Simulation summary

formula & space group & system & functional & result \\
\hline
MgSSnTe & R3m & neutral Te vacancy, supercell of 28 atoms & r²SCAN+rVV10 & mean outward shift of the defect site's first shell of neighbours -0.076 Å; largest shift of a host atom 0.391 Å \\
NbS₂ScSe₂ & P3m1 & - & PBE+D3(BJ) & lattice constant a 3.467 Å \\